DFT results

tetragonal Au₄LaLiO₈ (space group I4̄, tetragonal); HSE06 hybrid DFT; calculated bandgap energy: 3.12 eV